Simulation summary

Compound & System & Method & Remark & Result \\
\hline
clean Mo(110) compared with amorphous SiO$_2$ with an OH density of 4.1 nm⁻² & initial uptake of MoCl5 after the inhibitor butanal (100 Pa; a layer with a one-molecule gap in each cell wherever it stays), precursor gas at 10 Pa & transition-state theory on optB88-vdW//r2SCAN+rVV10 (no better than guessing on published processes) & r2SCAN+rVV10 missed its lab check on sticking probabilities; first steps on ideal surfaces, not a film's selectivity; one patch of a glass that a learned potential made; the limits are for a further step that takes 1 s or no time; the slab has a lower form; this approach missed its lab check on selectivity; uptake on Mo(110) is rough; uptake on SiO2 may be too low & lower estimate of log10 of the relative uptake rate, Mo(110) vs. SiO$_2$, at T = 250 °C -2.8; lower estimate of log10 of the relative uptake rate, Mo(110) vs. SiO$_2$, at T = 400 °C -3.7; lower estimate of log10 of the relative uptake rate, Mo(110) vs. SiO$_2$, at T = 550 °C -4.4; upper limit of the common logarithm of the uptake rate on Mo(110) divided by that on SiO$_2$, 250 °C 0.0; upper limit of the common logarithm of the uptake rate on Mo(110) divided by that on SiO$_2$, 400 °C 0.4; upper limit of the common logarithm of the uptake rate on Mo(110) divided by that on SiO$_2$, 550 °C 1.0 \\
CH$_3$CH(a) → CH$_3$(a) + CH(a), CoAl(110), Al/Co termination & - & RPBE//rev-vdW-DF2 & - & energy barrier for the surface reaction from the adsorbed initial state 1.23 eV \\
H-precovered 4H-SiC(0001) surface with bilayer steps, bare only where the reaction needs open sites & reaction H2O(g) → OH* + H* (dissociative adsorption; OH goes to the Si atom and H to the C atom) at an atom of a step's edge and the lower terrace's nearest (bare C and bare Si), surface cell area 2.62 nm² & r2SCAN+rVV10 & not checked against measurements & reaction energy from separated reactants to product -4.67 eV \\
lanthanum incorporated in place of hafnium in an orthorhombic Hf$_{0.5}$Zr$_{0.5}$O$_2$ thin-film stack contacted on both sides by TiN(111) & site with 7 O ligands inside the orthorhombic Hf$_{0.5}$Zr$_{0.5}$O$_2$ layer, 7.7 Å away from the electrode's last atomic plane at interface 2, areal concentration 6.3×10¹³ per cm² & hybrid DFT (HSE06) & one site in one model; run without spin; a hybrid's energy for a metal is a doubtful reference; not checked against measurements & formation energy E$_{form}$ at the metal electrode's Fermi level (chemical potentials from dhcp La and hcp Hf) -0.10 eV \\
Si$_{0.5}$Ge$_{0.5}$(100)(2×1) with two H per dimer (one on each atom) & etch step (*Si)Si(OH)3 + H2O(g) → *SiH + Si(OH)4(g) (H2O breaking the last Si-Si back bond; once the site has reacted with 2 H2O), Si center with initial d(Si–O) = 1.63, 1.64, 1.65 Å and d(Si–Si) = 2.36 Å, breaking the 2.36 Å bond, cell area 1.22 nm² & HSE06-D3(BJ)//r2SCAN+rVV10 & its k-points omit Γ, so the gap may be too wide; one random arrangement of the alloy & calculated HOMO–LUMO gap of the thin slab before the step, including surface states 2.19 eV; highest occupied level of the slab relative to the vacuum level before reaction -5.43 eV; lowest unoccupied level of the slab relative to the vacuum level before reaction -3.24 eV; calculated thin-slab energy gap at the reaction saddle point, taking surface states into account 1.83 eV \\
Ru(0001) with 1.0 Br/nm² on the terrace & etch step *RuBr + *Br → RuBr2(g) (the Ru is an adatom, and takes Br from the terrace), surface unit cell of 1.01 nm² & r2SCAN+rVV10 & not checked against measurements; a higher saddle may lie on the way; the open-shell product is less sure & overall activation barrier including product desorption (maximum energy increase from any state to a subsequent one) 5.34 eV \\
In–CF$_3$ bond cleavage in gas-phase In(CF$_3$) & - & CCSD(T)//ωB97X-D3(BJ) & not checked against measurements & D_0 2.47 eV \\
AlMe2Cl adsorbed on α-cristobalite SiO2(101) with 4.9 single silanols per nm² & intact molecule, surface coverage 0.61 nm^-2 & r2SCAN+rVV10 & this method missed its lab check; counts from the monomer, though the vapour can be largely dimers & E$_{ads}$ (negative for stable adsorption) -1.45 eV \\
NH overlayer on CoSi(100) with both Co and Si exposed & 1.17 nm² surface supercell & RPBE//rev-vdW-DF2 & not checked against measurements; the surface itself rearranges; at best metastable in rev-vdW-DF2 & ΔE$_f$ per adsorbate at 15.4 nm^-2 vs. NH$_3$(g) and H$_2$(g), mean 1.05 eV; ΔE$_f$ per adsorbate at 16.2 nm^-2 vs. NH$_3$(g) and H$_2$(g), mean 1.09 eV; ΔE$_f$ per adsorbate at 17.1 nm^-2 vs. NH$_3$(g) and H$_2$(g), mean 1.15 eV \\
H$_4$SiO$_4$ binding to [Zr(OH)$_2$(H$_2$O)$_6$]²⁺ in water (giving [Zr(H$_3$SiO$_4$)(OH)(H$_2$O)$_6$]²⁺ + H$_2$O) & ligand, in any protonation state: silicate & r2SCAN-D4/SMD//B3LYP-D4 with no outer waters & not checked against measurements, and ωB97M-V/SMD's mean absolute error on binding constants is 8.1 log units & log K at 25 °C 1.8 \\
Co at the Σ5 (210)[001] symmetric tilt grain boundary in fcc Ir & dopant on Ir site, 1.21 dopant atoms/nm² & PBEsol + Landauer transport & the same calculation in r2SCAN missed its lab check on pure metals' clean boundaries; what a magnetic solute adds depends strongly on the functional; may not be converged & change in specific resistance relative to the clean grain boundary 0.037 fΩ m²; RA product 0.485 fΩ m²; 1 − T̄ (T̄ = mean electron transmission probability) 50.1 %; area-normalized Landauer conductance 1.032 ×10¹⁵ S/m² \\
gas-phase dissociative electron attachment e⁻ + GeMe3(CH2tBu) → GeMe3 + CH2tBu⁻ & - & r2SCAN-D4//ωB97X-D3(BJ) & not checked against measurements & thermochemical threshold at 0 K 3.05 eV \\